DFT results

- Ca3SnSe4 in P4/mmm: r²SCAN+rVV10 distance between the nearest calcium and selenium atoms 2.95 Å, distance between the nearest tin and selenium atoms 2.96 Å
- Ti2NbFe5B2 in P4/mbm: r²SCAN imaginary dielectric function ε_2 (interband only) at 0.5 eV 23, imaginary dielectric function ε_2 (interband only) at 0.75 eV 15, imaginary dielectric function ε_2 (interband only) at 1 eV 18, imaginary dielectric function ε_2 (interband only) at 1.25 eV 26, imaginary dielectric function ε_2 (interband only) at 1.5 eV 30, imaginary dielectric function ε_2 (interband only) at 2 eV 40